Computed values

Calculations on Mn solute at the Σ13 (510)/[001] symmetrical tilt grain boundary of bcc Mo (solute swapped for a Mo atom 2.2 Å from the plane of the boundary, one per 0.76 nm² of boundary area) with r2SCAN meta-GGA (remark: this method missed its lab check) yield a solute binding energy relative to a substitutional site in bulk Mo, negative if bound of -0.12 eV.